Computed values

BiZr2O2 (I4/mmm) was studied in r2SCAN, where its absorption of a small sphere in water (400 to 700 nm) equals 11 μm²/μm³ and its absorption of a small sphere in water (700 to 1350 nm) equals 5.7 μm²/μm³.

IrRu₂Cr (No. 123) was studied in r2SCAN, where its absorption of a small sphere in water (400 to 700 nm) equals 7.5 μm²/μm³ and its absorption of a small sphere in water (700 to 1350 nm) equals 2.8 μm²/μm³.

Within r2SCAN, Pd₇La₃Si₄ (No. 12) is found to have an absorption of a small sphere in water (400 to 700 nm) of 16 μm²/μm³ and an absorption of a small sphere in water (700 to 1350 nm) of 6.2 μm²/μm³.

Zn₂Au₃Ba₃ (No. 63) was studied in r2SCAN, where its absorption of a small sphere in water (400 to 700 nm) equals 37 μm²/μm³ and its absorption of a small sphere in water (700 to 1350 nm) equals 6.4 μm²/μm³.

Within r2SCAN, SnTi₂Sc (No. 63) is found to have an absorption of a small sphere in water (400 to 700 nm) of 17 μm²/μm³ and an absorption of a small sphere in water (700 to 1350 nm) of 4.0 μm²/μm³.

Within r2SCAN, RhNi₉Cr₂ (No. 123) is found to have an absorption of a small sphere in water (400 to 700 nm) of 12 μm²/μm³ and an absorption of a small sphere in water (700 to 1350 nm) of 3.2 μm²/μm³.

Within r2SCAN, SnCu₂LaN (No. 63) is found to have an absorption of a small sphere in water (400 to 700 nm) of 17 μm²/μm³ and an absorption of a small sphere in water (700 to 1350 nm) of 7.5 μm²/μm³.

Sc4IrZn3 (P4/mmm) was studied in r2SCAN, where its absorption of a small sphere in water (400 to 700 nm) equals 18 μm²/μm³ and its absorption of a small sphere in water (700 to 1350 nm) equals 8.1 μm²/μm³.

Within r2SCAN+rVV10, Bi₃GaBa (No. 31) is found to have an absorption of a small sphere in water (400 to 700 nm) of 15 μm²/μm³ and an absorption of a small sphere in water (700 to 1350 nm) of 5.7 μm²/μm³.

In₂PdIr (No. 225) was studied in r2SCAN, where its absorption of a small sphere in water (400 to 700 nm) equals 25 μm²/μm³ and its absorption of a small sphere in water (700 to 1350 nm) equals 7.1 μm²/μm³.

In₂Pt₂Ba (No. 15) was studied in r2SCAN, where its absorption of a small sphere in water (400 to 700 nm) equals 24 μm²/μm³ and its absorption of a small sphere in water (700 to 1350 nm) equals 6.1 μm²/μm³.

Pt₉TiY₂ (No. 123) was studied in r2SCAN, where its absorption of a small sphere in water (400 to 700 nm) equals 8.1 μm²/μm³ and its absorption of a small sphere in water (700 to 1350 nm) equals 2.9 μm²/μm³.

GaPtMg₂La (No. 107) was studied in r2SCAN, where its absorption of a small sphere in water (400 to 700 nm) equals 24 μm²/μm³ and its absorption of a small sphere in water (700 to 1350 nm) equals 5.2 μm²/μm³.

Within r2SCAN, MgTi5Rh6 (Immm) is found to have an absorption of a small sphere in water (400 to 700 nm) of 9.5 μm²/μm³ and an absorption of a small sphere in water (700 to 1350 nm) of 7.1 μm²/μm³.

Within r2SCAN, PdMg₂Si (No. 194) is found to have an absorption of a small sphere in water (400 to 700 nm) of 15 μm²/μm³ and an absorption of a small sphere in water (700 to 1350 nm) of 5.8 μm²/μm³.

ordered Hf₀.₇₅Zr₀.₂₅ (No. 194) was studied in r2SCAN, where its absorption of a small sphere in water (400 to 700 nm) equals 11 μm²/μm³ and its absorption of a small sphere in water (700 to 1350 nm) equals 4.2 μm²/μm³.

Within r2SCAN, SnInMgLa (No. 47) is found to have an absorption of a small sphere in water (400 to 700 nm) of 20 μm²/μm³ and an absorption of a small sphere in water (700 to 1350 nm) of 4.5 μm²/μm³.

Rh₂MgGe (No. 225) was studied in r2SCAN, where its absorption of a small sphere in water (400 to 700 nm) equals 15 μm²/μm³ and its absorption of a small sphere in water (700 to 1350 nm) equals 6.6 μm²/μm³.

GaCoTh (No. 189) was studied in r2SCAN, where its absorption of a small sphere in water (400 to 700 nm) equals 11 μm²/μm³ and its absorption of a small sphere in water (700 to 1350 nm) equals 4.2 μm²/μm³.

Within r2SCAN, Al₁₆Ir₇Nb₆ (No. 225) is found to have an absorption of a small sphere in water (400 to 700 nm) of 13 μm²/μm³ and an absorption of a small sphere in water (700 to 1350 nm) of 4.6 μm²/μm³.

Within r2SCAN, Al₃Ca (No. 194) is found to have an absorption of a small sphere in water (400 to 700 nm) of 12 μm²/μm³ and an absorption of a small sphere in water (700 to 1350 nm) of 3.5 μm²/μm³.

Within r2SCAN, SnInPt₂Ca (No. 11) is found to have an absorption of a small sphere in water (400 to 700 nm) of 27 μm²/μm³ and an absorption of a small sphere in water (700 to 1350 nm) of 4.4 μm²/μm³.

Within r2SCAN, RuCo₂WP₄ (No. 187) is found to have an absorption of a small sphere in water (400 to 700 nm) of 16 μm²/μm³ and an absorption of a small sphere in water (700 to 1350 nm) of 4.5 μm²/μm³.

PdCu6Zn (P-6m2) was studied in r2SCAN, where its absorption of a small sphere in water (400 to 700 nm) equals 21 μm²/μm³ and its absorption of a small sphere in water (700 to 1350 nm) equals 3.7 μm²/μm³.